First-principles data

B2 LaMg, (001) biaxial strain, ε = -1% | DFT-PBE (remark: without LO-TO splitting) | highest zone-center phonon 196 cm⁻¹
orthorhombic SnAl2Zr (space group Pmm2, #25), ε = +2% along [100], all other strain components zero | DFT-PBE | mean distance to the nearest neighbour 2.980 Å | shortest distance from Al to its first shell of neighbours 2.962 Å | longest distance from Al to its first shell of neighbours 3.139 Å
tetragonal GaIn2As3 (space group I-4m2, #119), cell parameters taken from In2GaP3 | r²SCAN0 | theoretical smallest direct gap 1.893 eV
orthorhombic Zr2TiHfS8 (space group C222, #21) | PET-MAD-S 1.6 (machine-learned potential) | formation energy -1.62 eV per atom
tetragonal Hf2SnGe3 (space group I-4m2, #119) | DFT-PBE (remark: doubtful) | lattice constant c 17.53 Å
cubic La2Zr2O7 (lanthanum zirconate) (space group Fd-3m, #227), ε_[001] = -2.4%, uniaxial | DFT (LDA) | theoretical smallest direct gap 3.684 eV
Li2FeNi3O8 (space group R-3m) | DFT (LDA) | volume 8.8 Å³ per atom
tetragonal SnTi2PbO6 (space group P4/mmm, #123) | DFT-HSE06 | theoretical smallest direct gap 2.347 eV
orthorhombic VHfO4 (space group Cmmm, #65) | DFT-PBEsol | formation energy -2.95 eV per atom
cubic SnTiSr2O6 (space group Fm-3m, #225) | DFT-PBEsol (remark: doubtful) | electron effective mass 3.01 electron masses
monoclinic Co2Ir (space group C2/c, #15), (001) biaxial strain, ε = -1.5% | DFT-PBE | volume 11.9 Å³ per atom
monoclinic GaInAs2 (space group Cm, #8), ε_[100] = +1.2%, uniaxial | DFT-PBE | volume 26.8 Å³ per atom
rhombohedral B5P3As2 (space group R3m, #160), (0001) biaxial strain, ε = +3% | MACE-MPA-0 (machine-learned potential) | energy relative to the unstrained cell 24.94 meV/atom | mean in-plane stress, positive in tension 10.08 GPa
trigonal Zn6Te5Se (space group P31m, #157) | Stillinger-Weber (force field) | shear modulus (Hill average) 23.54 GPa | Young's modulus (Hill average) 62.42 GPa | elastic constant C11 94.71 GPa | elastic constant C12 46.19 GPa | elastic constant C13 40.44 GPa | elastic constant C33 94.12 GPa
cubic gallium antimonide, cell parameters taken from AlSb | DFT (LDA) | bulk modulus 50 GPa; vs expt.: unstrained GaSb (F-43m): bulk modulus 56.5 GPa
tetragonal CdSnAs2 (cadmium tin arsenide) (space group P-4m2, #115) | B3PW91 | theoretical band gap 0.00 eV; vs expt.: CdSnAs2 (chalcopyrite, I-42d): band gap 0.26 eV